## ISbSr2 (No. 166)
HSE06 results
elastic constant C13: 13.65 GPa
elastic constant C33: 31.74 GPa
elastic constant C44: 12.32 GPa
Poisson's ratio (Hill average): 0.255
longitudinal speed of sound in a polycrystal: 3.061 km/s
transverse speed of sound in a polycrystal: 1.756 km/s